DFT results

With r2SCAN, we obtain for CaHgO2 (R-3m) a density of 6.56 g/cm³, an energy above competing phases of -110 meV/atom and a cohesive energy of 3.98 eV/atom.
Calculations on CsAgHgTe2 (Pnma, orthorhombic) (without spin polarization) with r2SCAN+rVV10 yield a density of 6.88 g/cm³ and a cohesive energy of 2.51 eV/atom.
Calculations on SBr2 (I-4, tetragonal) with r2SCAN+D4 yield a density of 2.96 g/cm³ and an energy above competing phases of 125 meV/atom.
With vdW-DF-cx, we obtain for Mg(OH)2·H2O (P1, triclinic) a density of 2.01 g/cm³.
Calculations on Er2Ir5B4 (Fmmm, orthorhombic) with PBE yield a density of 14.66 g/cm³, an energy above competing phases of -29 meV/atom and a states at Fermi level of 0.31 per eV per atom.
With PBE+U, we obtain for Ba2MnFeO5 (Aem2, orthorhombic) a density of 5.85 g/cm³.
With r2SCAN, we obtain for CrCo4Ga2Si (P4/mmm, tetragonal) a density of 8.40 g/cm³, a cohesive energy of 4.31 eV/atom and a states at Fermi level of 0.397 per eV per atom.
With r2SCAN, we obtain for CeNi4In (F-43m) a density of 9.33 g/cm³, an energy above competing phases of -4 meV/atom, a cohesive energy of 4.51 eV/atom and a states at Fermi level of 1.10 per eV per atom.
With r2SCAN+rVV10, we obtain for half-Heusler LiMgBi (F-43m) a density of 5.18 g/cm³ and a cohesive energy of 2.52 eV/atom.
Calculations on RhSeCl (P6_3mc, hexagonal) with r2SCAN+rVV10 yield a density of 5.78 g/cm³, an energy above competing phases of -52 meV/atom and a cohesive energy of 4.04 eV/atom.
With r2SCAN, we obtain for Sr2LuSbO6 (P21/c) a density of 6.87 g/cm³, an energy above competing phases of -97 meV/atom and a cohesive energy of 5.70 eV/atom. In experiments on Sr2LuSbO6 (cubic, Fm-3m), the density is 6.9 g/cm³.
Calculations on CsMn2Sb2 (I4/mmm) with PBE yield a density of 5.28 g/cm³, an energy above competing phases of 100 meV/atom, a cohesive energy of 2.89 eV/atom and a states at Fermi level of 0.49 per eV per atom.
With r2SCAN, we obtain for Sr2MgMn2Bi2O2 (I4/mmm, tetragonal) a density of 6.77 g/cm³, an energy above competing phases of 49 meV/atom and a cohesive energy of 3.98 eV/atom.
With r2SCAN, we obtain for Ba3ZnS4 (P21/m) a density of 4.41 g/cm³, an energy above competing phases of 32 meV/atom and a cohesive energy of 4.47 eV/atom.
Calculations on K3Ti2F9 (P321, trigonal) with r2SCAN+U yield a density of 2.91 g/cm³ and an energy above competing phases of 54 meV/atom.
With r2SCAN+rVV10, we obtain for LiErTe2 (I4_1/amd, tetragonal) a density of 6.35 g/cm³ and an energy above competing phases of 27 meV/atom.